the gas-phase dissociative ionization e⁻ + AlMeCl → AlMe + Cl⁺ + 2 e⁻ was studied in PBE0-D3(BJ)//ωB97X-D3(BJ) (remark: not checked against measurements), where its 0 K thermochemical threshold energy equals 16.71 eV.